DFT results

At the DFT-r2SCAN level, Sr$_3$WO$_6$ (space group C2/m, No. 12) (remark: has imaginary modes) shows a most imaginary phonon frequency of -82 cm-1 and a highest phonon frequency of 812 cm-1. At the DFT-r2SCAN level, beta-tridymite SiO$_2$ (remark: has imaginary modes) shows a most imaginary phonon frequency of -87 cm-1, a highest phonon frequency of 1292 cm-1 and a highest longitudinal phonon frequency at gamma of 1292 cm-1. At the r²SCAN+U level, SrCrF6 (space group C2/m) (remark: has imaginary modes) shows a most imaginary phonon frequency of -39 cm-1, a highest phonon frequency of 720 cm-1 and a highest longitudinal phonon frequency at gamma of 706 cm-1. According to DFT-r2SCAN, Bi3Mg2Sb3O14 (space group R-3m) (remark: has imaginary modes) has a most imaginary phonon frequency of -136 cm-1 and a highest phonon frequency of 804 cm-1. According to DFT-r2SCAN, Ca$_6$InN$_5$ (space group P6$_3$/mcm, No. 193) (remark: has imaginary modes) has a most imaginary phonon frequency of -75 cm-1 and a highest phonon frequency of 715 cm-1. According to DFT-r2SCAN, ThPt$_2$Ge$_2$ (space group P4/nmm, No. 129) (remark: has imaginary modes) has a most imaginary phonon frequency of -50 cm-1 and a highest phonon frequency of 247 cm-1. At the r²SCAN+U level, BaCrF$_6$ (space group C2/m, No. 12) (remark: has imaginary modes) shows a most imaginary phonon frequency of -33 cm-1, a highest phonon frequency of 703 cm-1 and a highest longitudinal phonon frequency at gamma of 694 cm-1. At the r²SCAN+U level, CaNiO3 (space group P63/mmc) (remark: has imaginary modes) shows a most imaginary phonon frequency of -113 cm-1 and a highest phonon frequency of 714 cm-1. According to r²SCAN+rVV10, 1T-NbS$_2$ (remark: has imaginary modes) has a most imaginary phonon frequency of -30 cm-1 and a highest phonon frequency of 414 cm-1. At the DFT-r2SCAN level, K$_4$CaU$_3$O$_{12}$ (space group Im-3m, No. 229) (remark: has imaginary modes) shows a most imaginary phonon frequency of -32 cm-1 and a highest phonon frequency of 814 cm-1. According to DFT-r2SCAN, BaPtV$_2$O$_8$ (space group C2/m, No. 12) (remark: has imaginary modes) has a most imaginary phonon frequency of -39 cm-1 and a highest phonon frequency of 988 cm-1. According to DFT-r2SCAN, BiInO$_3$ (space group Pcca, No. 54) (remark: has imaginary modes) has a most imaginary phonon frequency of -78 cm-1 and a highest phonon frequency of 650 cm-1. At the r²SCAN+rVV10 level, ZnAu2SiTe4 (space group I-42m) (remark: has imaginary modes) shows a most imaginary phonon frequency of -11 cm-1. At the r²SCAN+rVV10 level, cubic CsEuCl$_3$ (remark: has imaginary modes) shows a most imaginary phonon frequency of -47 cm-1, a highest phonon frequency of 277 cm-1 and a highest longitudinal phonon frequency at gamma of 276 cm-1. At the DFT-r2SCAN level, CsY(BH4)4 (space group I41/a) (remark: has imaginary modes) shows a most imaginary phonon frequency of -133 cm-1 and a highest phonon frequency of 2586 cm-1. At the DFT-r2SCAN level, Ag3PO4 (space group I-42m) (remark: has imaginary modes) shows a most imaginary phonon frequency of -39 cm-1, a highest phonon frequency of 1034 cm-1 and a highest longitudinal phonon frequency at gamma of 1031 cm-1.